With rev-vdW-DF2 on r²SCAN+rVV10 geometries, we obtain for the reaction Si-N + NH3 → Si-NH2 + H-N of one molecule with one Si-N bond in Si$_{36}$N$_{22}$C$_{28}$H$_{54}$ model of a-SiCN:H at 39 at% H (at one 1.77 Å bond picked for a low transition state, with the attacked Si bonded to 3 N and 1 C, and the leaving N to 3 Si at angles of 118° and 122° to the bond) (remark: not checked against measurements; the glass is a bond-switching model) an E(pre-reaction complex) − E(empty glass) − E(free molecule) of -0.39 eV.